Simulation summary

Formula & Functional & Hafnium-carbon distance in the activated complex (bond being broken) [angstrom] & Imaginary frequency of the transition state (magnitude, rigid slab) [cm-1] & q$_{Bader}$(ads) at the TS [e] & ZPE correction to the forward barrier [eV] \\
\hline
reaction Hf(MeCp)(CH3)* → Hf(MeCp)* + CH3* on Hf/N-terminated HfN(100) & rev-vdW-DF2 & 3.88 & 95 & -0.34 & 0.02 \\